First-principles data

Crystal; Space group; System; Functional; Remark; Result
RbHI₂; C2/c, No. 15; on the lattice of CsHI2; LAK; -; computed E_g^dir 4.192 eV
Zn₂Pb₂SeS₃; Pm, No. 6; -; DFT (PBEsol); -; static k value 20.5
AgPS; Pnma, No. 62; -; DFT (LDA); without LO-TO splitting; highest phonon wavenumber at q = 0 (without LO–TO splitting) 503 cm-1
BeAg2GeS4; I-4; -; PET-OMAD-S (machine-learned potential); -; "lowest zone-center optical phonon frequency (negative if imaginary) 39.92 cm-1; direction-averaged lattice contribution to the thermal conductivity at 300 K 1.627 W/mK; lattice thermal conductivity perpendicular to the c axis at 300 K 1.664 W/mK; c-axis component of the lattice thermal conductivity tensor at 300 K 1.553 W/mK; average κ_L at 300 K (isotopically pure) 1.636 W/mK"
Sc₃AsS₂Se₄; Cm, No. 8; +1.5% uniaxial strain along [010]; rVV10; -; "elastic strain energy 1.511 meV per atom; stress along the uniaxial loading direction (positive for tension) 1.368 GPa"
Cu₂HgO₄; I4₁/amd, No. 141; on the lattice of Cu2ZnO4; DFT (r2SCAN); -; computed E_g^dir 0.782 eV
AuZn5; P-62m; -1% biaxial strain in the (0001) plane; MACE-MPA-0 (machine-learned potential); -; "elastic strain energy 0.653 meV per atom; average in-plane stress (tensile positive) -0.692 GPa"
Mg4Co; I4/m; -; DFT (r2SCAN); -; formation energy 0.12 eV per atom
GaAlNP; P3m1, No. 156; at 4.5 GPa; DFT (r2SCAN); -; mean atomic volume 14.9 Å³ per atom
Sn₂Ge₂SSe₃; R3m, No. 160; -; SCAN+rVV10; doubtful: it includes the strain energy of another functional's geometry; formation energy -0.29 eV per atom
Al₃PSb₂; I4̄m2, No. 119; -4.5% biaxial strain in the (001) plane; DFT (r2SCAN); -; computed band gap 0.87 eV
Nb₂Ir₃Pt₃; Fmmm, No. 69; -; r²SCAN+D3(BJ)-ATM; -; formation energy -0.62 eV per atom
SrRuP; P4/nmm; -1.6% biaxial strain in the (001) plane; hybrid DFT (HSE06); -; lowest zone-center optical phonon frequency (negative if imaginary) 83.11 cm-1
SnGe₃SeTe₃; Pm, No. 6; -1.5% biaxial strain in the (001) plane, other dimensions held; r²SCAN+rVV10+SOC; -; "elastic strain energy 3.284 meV per atom; average in-plane stress (tensile positive) -1.284 GPa"
Al₄P₃As; Amm2, No. 38; -; DFT (LDA); without LO-TO splitting; highest phonon wavenumber at q = 0 (without LO–TO splitting) 435 cm-1
BaSiF6; R-3m; +1% uniaxial strain along [0001]; hybrid DFT (HSE06); -; "computed E_g^dir 9.985 eV; elastic strain energy 0.409 meV per atom; stress along the uniaxial loading direction (positive for tension) 0.962 GPa"